With vdW-DF-cx, we obtain for CoPtRu₂Si₅ (space group P3m1) (remark: doubtful: it includes the strain energy of another functional's geometry) a ΔE_f of -0.27 eV/atom.
Calculations on Bi₃Fr₂ (space group Fmmm) with TM (remark: doubtful: it includes the strain energy of another functional's geometry) yield a ΔE_f of -0.29 eV/atom.
Calculations on Ru3Ag2NiAl2 (space group P4/mmm) with DFT (PBEsol) yield a ΔE_f of 0.07 eV/atom.
With AM05, we obtain for ordered Mg₀.₂Hg₀.₈S₀.₈Se₀.₂ (space group Imm2) a ΔE_f of -0.48 eV/atom.
Calculations on GeO₇Sr₃Ti (space group I4mm) with DFT-LDA (remark: doubtful: it includes the strain energy of another functional's geometry) yield a ΔE_f of -3.17 eV/atom.
Calculations on Ni2RuAl4 (space group R3m) with BEEF-vdW yield a ΔE_f of -0.22 eV/atom.
In experiments on Ca2P2O7 (phase not stated), the formation enthalpy is -797 kcal/mol (308 K). Calculations on dicalcium diphosphate (Ca₂P₂O₇) (space group C2/m) with r2SCAN meta-GGA yield a ΔE_f of -2.98 eV/atom.
Calculations on Al₂CaMgO₅ (space group Cm) with MACE-MPA-0 (machine-learned potential) yield a ΔE_f of -3.03 eV/atom.